DFT results

Task: estimate the vdW-DF2 result for WCo (#51).
Answer: ΔHf 0.09 eV/atom

Q: What does optB88-vdW give for NaICl2 (#194)?
A: The average volume per atom is 32.2 Å³/atom.

Q: What does PET-OMat-S (machine-learned potential) give for LiNi2P2 (#139) (+4.5% equibiaxial strain in (001))?
A: The strain energy per atom is 30.79 meV per atom and the mean in-plane stress (negative in compression) is 7.972 GPa.

Q: What does r2SCAN meta-GGA give for ordered Hf0.75Zr0.25N (#47)?
A: The electron-phonon coupling constant λ is 0.909 and the mean free path of electrons at 300 K is 4.349 nm.